DFT results

[HSE06] V_Si near the interface of SiO2 on the 4H polytype of SiC, (1-100) face, 1.1 Å from interface 2 inside the 4H-SiC, coordinated by 3 C and 1 O (remark: one site in one model; includes a wider rearrangement of the stack; its rebonding leaves an atom further out short of a bond; not converged with the cell's size; a broken-symmetry spin state; this method missed its lab check): transition level above valence band of 4H-SiC (-2/-3) = 2.85 eV, transition level below conduction band of 4H-SiC (-2/-3) = 0.29 eV, transition level above valence band of amorphous SiO2 (-2/-3) = 5.34 eV, transition level below conduction band of amorphous SiO2 (-2/-3) = 2.13 eV